When SiH2(NHtBu)2 adsorbed on α-cristobalite SiO2(101) with 4.9 F per nm² (coverage 0.61 per nm², intact) is calculated with RPBE-D3//r²SCAN+rVV10 (remark: not checked against measurements), the binding energy to the surface (negative if bound) is -0.54 eV.

When the Sn_Si–Cu_i center in diamond cubic Si (spin-polarized, total moment 0 μB at charge state +1 and 1 μB at charge state 0) is calculated with r²SCAN + one-dimensional multiphonon theory with HSE06 coupling (remark: depends on the cell's size; from an extrapolated curve; other routes probably dominate; such values missed their lab check badly, and real capture can be far faster), the direct MPE electron capture cross section at room temperature (initial charge +1) is 4.9e-15 cm².

We ran HISS on oxygen vacancy near the interface of germanium (001) with Al2O3 (2.5 Å into the amorphous Al2O3 from interface 1, the upper (001) face of Ge against Al2O3, total charge +1, reaction: H in the O vacancy → the vacancy + H on a nearby anion) (remark: one path at one site in one model; an end point may not be fully relaxed; the path dips below its start; the path dips below its end; not checked against measurements) and found that its energy of the final state relative to the initial state is 2.21 eV.

We ran r²SCAN on (110) cleavage of cubic BeTe (No. 216) (separated between two adjacent mixed Be–Te layers, originally 2.00 Å apart) (remark: on a k-mesh that may miss the band edges) and found that its theoretical bandgap at a rigid opening displacement of 1.4 Å is 2.22 eV, its theoretical bandgap at a rigid opening displacement of 1.9 Å is 2.25 eV, its theoretical bandgap at a rigid opening displacement of 2.6 Å is 2.16 eV and its theoretical bandgap at a rigid opening displacement of 3.6 Å is 2.14 eV.

We ran harmonic transition-state theory on RPBE//rev-vdW-DF2 on the dissociation of adsorbed Ta(CH3)2(NH3)Cl2 to adsorbed Ta(CH3)(NH3)Cl2 and CH3 on N-terminated ε-TaN(10-11) and found that its base-10 logarithm of the per-site reverse rate constant in s⁻¹ at 300 °C and unit coverages is 0.2.

When Li on Zn's site next to interstitial F in InGaZnO4 (P2/m) (Ga and Zn ordered in rows, charge -1, spin 1/2, about C1 symmetry) is calculated with DD-PBE0 on HSE06 geometries, the total fluorine spin population is 0.06 electrons, the total gallium spin population is -0.01 electrons, the total indium spin population is 0.00 electrons, the total lithium spin population is 0.00 electrons, the total oxygen spin population is 0.95 electrons and the total zinc spin population is 0.01 electrons.

When the gas-phase dissociative ionization e⁻ + ZrCl3(hmds) → ZrCl3⁺ + hmds + 2 e⁻ (hmds: bis(trimethylsilyl)amido) is calculated with r²SCAN-D4//ωB97X-D3(BJ) (remark: not checked against measurements), the thermochemical onset at 0 K is 12.20 eV.

When the F-O pair (F off-centre on a vacant Ru site and interstitial O) in RuAl (Pm-3m) (CsCl type structure, 108-site supercell, 5.41 Å apart, sharing no host neighbours, F beside 2 Al, O beside 2 Al and 1 Ru) is calculated with PBEsol on rescaled r²SCAN geometries (remark: not checked against measurements; may include binding to the vacancy beside F), the binding energy of the complex (positive if association is favoured) is 0.005 eV.